First-principles data

| Formula | Symmetry | Case | Functional | Remark | Result |
|---|---|---|---|---|---|
| monoclinic V2O5 | C2/m | neutral vanadium vacancy, at the V-rich extreme | r²SCAN+rVV10 | - | unrelaxed defect formation energy 16.41 eV; total magnetic moment change ΔM 1 Bohr magnetons |
| cubic Dy3Ni6Al2 | Im-3m | neutral Al vacancy, at the Al-rich extreme | DFT (r2SCAN) | - | unrelaxed defect formation energy 2.70 eV; net magnetic moment change without the 4f contribution 0.0 Bohr magnetons |
| defect chalcopyrite ZnGa2Te4 | - | neutral Zn vacancy, at the Zn-rich extreme | r²SCAN+rVV10 | - | unrelaxed defect formation energy 2.61 eV; total magnetic moment change ΔM 0.0 Bohr magnetons |
| Y2Ge5 | Pmmn | neutral Ge vacancy, site 2b at 0.25 0.75 0.0, Ge-rich | DFT (r2SCAN) | - | unrelaxed defect formation energy 1.27 eV |
| monoclinic CuGaTeSe | Cc | neutral Te vacancy, at the Te-rich extreme | r²SCAN+rVV10 | - | unrelaxed defect formation energy 3.77 eV; total magnetic moment change ΔM 0.0 Bohr magnetons |
| monoclinic LiErO2 | P21/c | neutral Er vacancy, at the Er-rich extreme | DFT (r2SCAN) | ends as another defect, in which one Li atom has moved into the empty site | unrelaxed defect formation energy 15.69 eV; net magnetic moment change without the 4f contribution 1 Bohr magnetons |
| L12 Fe3Ga | Pm-3m | neutral Fe vacancy, at the Fe-rich extreme | DFT (r2SCAN) | - | unrelaxed defect formation energy 1.76 eV; total magnetic moment change ΔM -1.6 Bohr magnetons |
| monoclinic La4SiAs2Se | P2/m | neutral Si vacancy, at the Si-rich extreme | r²SCAN+rVV10 | - | unrelaxed defect formation energy 1.63 eV |